r²SCAN+rVV10 predicts that an isolated slab with 6 metal-atom layers built from bulk non-polar Pbcn HfO2 in the (100) orientation (indexed on a 4.9 × 5.7 × 5.2 Å cell, with 1 H2O taken up on each face per 30 Å² cell) (remark: not checked against measurements; sensitive to the arrangement of H; the k-mesh can miss a band edge) has an ionisation energy (mean of both faces) of 7.13 eV, an electron affinity (mean of both faces) of 2.29 eV and a calculated band gap (counting any surface states) of 4.8 eV.

one-shot HSE06 on r²SCAN+rVV10 orbitals and geometries gives a substrate-free ZrO2 film 6 cation layers thick, cut parallel to the (001) plane of the antipolar Pbca crystal (indexed on a 10.1 × 5.3 × 5.1 Å cell, at +3% biaxial strain, bare) (remark: this method missed its lab check; the k-mesh can miss a band edge) an ionisation energy (from the bulk band edge, mean of both faces) of 8.83 eV.

one-shot HSE06 on r²SCAN+rVV10 orbitals and geometries gives a free-standing (010) slab of polar orthorhombic (Pca21) Hf0.5Zr0.5O2 with 6 cation layers (polar axis c, Hf and Zr in alternate planes, with 1 H2O taken up on each face per 27 Å² cell) (remark: this method missed its lab check; sensitive to the arrangement of H; the k-mesh can miss a band edge) an ionisation energy (from the bulk band edge, mean of both faces) of 7.62 eV.